[PBEsol on r²SCAN geometries] Si3N4, silicon recoil atom, β-Si3N4 crystal structure, CN = 4 (N), 182-atom box at 0 K, [0.23 0.03 -0.26 1] recoil, 60° from a direct hit on a bonded neighbour, N atom 3.4 Å downrange at a lateral offset of 1.2 Å, single run with E_PKA = 35.7 eV (remark: not checked against measurements; run without spin, though a magnetic state lies lower): E_stored (relaxed defect configuration) = 13.69 eV
[RPBE on r²SCAN geometries] SiGe (F-43m), recoiling Ge atom, bonded to 4 Si, 144-atom cell at 0 K, kicked along [1 0.08 0.09], 55° from pointing at a bonded neighbour, on a line that passes 1.4 Å from the Si atom 4.4 Å ahead, one trajectory after a recoil of 20.6 eV (remark: not checked against measurements): E_stored (relaxed defect configuration) = 5.50 eV
[r²SCAN molecular dynamics] AlN (P63mc), recoiling N atom, wurtzite structure, bonded to 4 Al, 192-atom cell at 0 K, kicked along [-1 0.57 0.43 0.55], 33° from pointing at a bonded neighbour, on a line that passes 1.0 Å from the Al atom 1.6 Å ahead (remark: not checked against measurements): stored defect energy after relaxation (20.6 eV PKA) = 9.58 eV
[r²SCAN] Ge (Fd-3m), recoiling Ge atom, bonded to 4 Ge, 144-atom cell at 0 K, kicked along [-1 -0.52 -0.09], 43° from pointing at a bonded neighbour, on a line that passes 1.2 Å from the Ge atom 3.8 Å ahead, one trajectory after a recoil of 17.2 eV (remark: not checked against measurements): E_stored (relaxed defect configuration) = 6.12 eV
[HSE06 on r²SCAN geometries] SiO2, silicon recoil atom, α-quartz phase, one run, 29.7 eV primary knock-on atom with 4 bonds to O, 180 atoms, T = 0 K, initial velocity along [-0.76 1 -0.24 0.7] at 9° to one of its bond vectors, aimed 0.2 Å off the O atom 1.6 Å ahead (remark: not checked against measurements): E_stored (relaxed defect configuration) = 9.42 eV
[RPBE on r²SCAN geometries] Al2O3, oxygen recoil atom, corundum, CN = 4 (Al), 190 atoms, 0 K, one run with E_PKA = 24.8 eV, direction [-0.2 -0.8 1 -0.17], 61° off a PKA-to-ligand vector, impact parameter b = 0.9 Å to Al 3.1 Å ahead (remark: not checked against measurements): E_stored (relaxed defect configuration) = 10.86 eV
[r²SCAN] MgO (Fm-3m, cubic), magnesium recoil atom, PKA bonded to 6 O, 184-atom supercell, T = 0 K, recoil about 3° off [100] and 3° from the direction to a bonded neighbor, impact parameter 0.1 Å with the O atom 2.1 Å ahead, single trajectory at a PKA energy of 117 eV (remark: not checked against measurements): E_stored (relaxed defect configuration) = 9.90 eV
[HSE06 on r²SCAN geometries] SiC (F-43m, cubic), carbon recoil atom, struck atom bonded to 4 Si, 24.8 eV transferred, single event, 184 atoms per cell, 0 K, initial momentum ~3° off [110] and 33° off the direction to a bonded atom, C lying 3.1 Å downrange at a lateral offset of 0.2 Å (remark: not checked against measurements): E_stored (relaxed defect configuration) = 7.55 eV
[RPBE on r²SCAN geometries] C (Fd-3m, cubic), carbon recoil atom, PKA bonded to 4 C, 184-atom supercell, T = 0 K, recoil about 3° off [110] and 37° from the direction to a bonded neighbor, impact parameter 0.1 Å with the C atom 2.5 Å ahead, single trajectory at a PKA energy of 61.6 eV (remark: not checked against measurements; run without spin, though a magnetic state lies lower): E_stored (relaxed defect configuration) = 24.89 eV
[HSE06 on r²SCAN geometries] HfO2, oxygen recoil atom, monoclinic baddeleyite structure, axes a < b < c, β = 99°, bonded to 4 Hf, 192-atom cell at 0 K, kicked along [1 0.07 0.37], 61° from pointing at a bonded neighbour, on a line that passes 0.9 Å from the O atom 2.8 Å ahead, one trajectory after a recoil of 27.1 eV (remark: not checked against measurements): E_stored (relaxed defect configuration) = 5.28 eV